Computed values

Calculations on NbTa4Mo (#156) with DFT-r2SCAN yield a phonon-limited resistivity at 300 K of 20.2 μΩ cm.
With DFT-PBEsol, we obtain for TiNb2RuN2 (#44) (on the lattice of TiMo2RuN2) a phonon-limited resistivity at 300 K of 49.9 μΩ cm.
Calculations on La2Rh (P-3m1) with DFT-PBEsol yield a phonon-limited resistivity at 300 K of 55.6 μΩ cm.
With DFT-PBEsol, we obtain for MgYGaSn (#47) a phonon-limited resistivity at 300 K of 15.2 μΩ cm.
With DFT-r2SCAN, we obtain for NbW4Mo (#156) a phonon-limited resistivity at 300 K of 4.5 μΩ cm.
Calculations on BaPtSb (P-6m2) with DFT-PBEsol yield a phonon-limited resistivity at 300 K of 55.1 μΩ cm.
Calculations on Zr3Zn (#221) with DFT-PBEsol yield a phonon-limited resistivity at 300 K of 39.3 μΩ cm.
Calculations on TaHfV2N4 (#25) (on the lattice of TaNbV2N4) with DFT-r2SCAN yield a phonon-limited resistivity at 300 K of 45.1 μΩ cm.
With DFT-PBEsol, we obtain for YPd (Cmcm) a phonon-limited resistivity at 300 K of 14.6 μΩ cm.
With DFT-r2SCAN, we obtain for TiIrNiZn (#119) a phonon-limited resistivity at 300 K of 12.5 μΩ cm.
Calculations on MgPt2Ga (#139) with DFT-PBEsol yield a phonon-limited resistivity at 300 K of 5.4 μΩ cm.
With DFT-PBEsol, we obtain for IrRuSi2 (Pmn21) a phonon-limited resistivity at 300 K of 44.0 μΩ cm.
Calculations on ZrNbSiC (#186) (on the lattice of ZrNbAlC) with DFT-r2SCAN yield a phonon-limited resistivity at 300 K of 31.6 μΩ cm.
With DFT-r2SCAN, we obtain for SrMgGa2Al (I-4m2) a phonon-limited resistivity at 300 K of 14.2 μΩ cm.
With DFT-PBEsol, we obtain for BaCaCuGe (#160) a phonon-limited resistivity at 300 K of 93.8 μΩ cm.
With DFT-r2SCAN, we obtain for Sc3Al4Ge2 (#189) a phonon-limited resistivity at 300 K of 76.0 μΩ cm.
With DFT-PBEsol, we obtain for La2PdSn3 (#8) (remark: doubtful) a phonon-limited resistivity at 300 K of 159.9 μΩ cm.
Calculations on TaNbCN (#186) with DFT-PBEsol yield a phonon-limited resistivity at 300 K of 20.8 μΩ cm.
Calculations on TiCu2Ga (#123) with DFT-PBEsol yield a phonon-limited resistivity at 300 K of 25.0 μΩ cm.
With DFT-PBEsol, we obtain for Y3NiGa3Si2 (#189) a phonon-limited resistivity at 300 K of 37.0 μΩ cm.
Calculations on LaYGaAl (#38) with DFT-r2SCAN yield a phonon-limited resistivity at 300 K of 92.5 μΩ cm.
Calculations on IrPd3In4 (P4/mmm) with DFT-r2SCAN yield a phonon-limited resistivity at 300 K of 12.1 μΩ cm.
With DFT-PBEsol, we obtain for HfTa3Nb2C6 (#156) a phonon-limited resistivity at 300 K of 22.8 μΩ cm.
Calculations on Ca2PdN2 (#139) with DFT-r2SCAN yield a phonon-limited resistivity at 300 K of 36.0 μΩ cm.